DFT results

formula & case & theory & Ce-Br bond order (Wiberg) & minimum Ce–water Wiberg bond order & largest Ce–O(water) Wiberg bond index \\
\hline
[CeBr(H$_2$O)$_8$]²⁺ in aqueous solution & tricapped trigonal prismatic, doublet & ωB97M-V/SMD//B3LYP-D4 with no outer waters & 0.46 & 0.28 & 0.31 \\